Simulation summary

DD-PBE0 on HSE06 geometries run on monoclinic HfO2 (P21/c), Mg on Hf's site next to N on O's site, charge +2, spin 1/2, on the O site with 3 Hf at a mean 2.08 Å, about C1 symmetry, nucleus: Hf with 7 O at 2.07 to 2.26 Å, 3.31 Å from the atom with the most spin (remark: the isotropic part lacks core polarization) finished: isotropic ¹⁷⁷Hf hyperfine coupling a = 21.6 MHz, axial ¹⁷⁷Hf hyperfine coupling b (A∥ = a + 2b) = 2.49 MHz